First-principles data

formula	symmetry	case	method	work function [eV]
FeTe2	C2/m, monoclinic	(60-1)-oriented surface	r2SCAN+rVV10	4.9
Hf8C2N3	C2/m	(110) surface	r2SCAN	3.1
BiSb	R-3m, rhombohedral	(0001)-oriented surface	r2SCAN+D4	3.7
SmCoSi2	Cmcm, orthorhombic	(001)-oriented surface, without spin polarization	r2SCAN	4.0
Th2GaAs	I41/amd, tetragonal	(001)-oriented surface	r2SCAN+rVV10	3.7
Hg2SiSF6	Fd-3m, cubic	(100)-oriented surface	r2SCAN	7.4
Al2IrO6	P-31m	(10-11) surface	r2SCAN	6.6
FeIr3	I4/mmm, tetragonal	(111)-oriented surface	r2SCAN	4.9